First-principles data

r²SCAN+rVV10 with HSE06's edges run on indium zirconium tin telluride InZr2SnTe2 [P-4m2, #115], partner: SrTiO3(001) finished: Schottky barrier for electrons against SrTiO3(001) by r2SCAN+rVV10 with HSE06's edges = 1.74 eV, Schottky barrier for holes against SrTiO3(001) by r2SCAN+rVV10 with HSE06's edges = 1.62 eV